Computed values

| crystal | symmetry | case | functional | nearest-neighbour Li–Te distance, charge state -2 [Å] | Li displacement from the ideal lattice site, charge state -2 [Å] |
|---|---|---|---|---|---|
| BiSbTe₃ | P2/m | lithium-on-bismuth substitution (LiBi), ordered phase of the alloy | DD-RSH-CAM | 2.90 | 0.04 |